Computed values

HSE06 with spin–orbit coupling gives holes in orthorhombic LaOS (space group Cmce) a Seebeck coefficient at 300 K and a carrier concentration of 1e+18 cm⁻³ of 553 μV/K, a Seebeck coefficient at 300 K and a carrier concentration of 1e+19 cm⁻³ of 354 μV/K, a Seebeck coefficient at 300 K and a carrier concentration of 1e+20 cm⁻³ of 159 μV/K and a Seebeck coefficient at 300 K and a carrier concentration of 1e+21 cm⁻³ of 24 μV/K.
r²SCAN with spin–orbit coupling predicts that holes in monoclinic Se2TeZn3 (space group Cc) has a Seebeck coefficient at 300 K and a carrier concentration of 1e+18 cm⁻³ of 458 μV/K, a Seebeck coefficient at 300 K and a carrier concentration of 1e+19 cm⁻³ of 272 μV/K, a Seebeck coefficient at 300 K and a carrier concentration of 1e+20 cm⁻³ of 124 μV/K and a Seebeck coefficient at 300 K and a carrier concentration of 1e+21 cm⁻³ of 41 μV/K.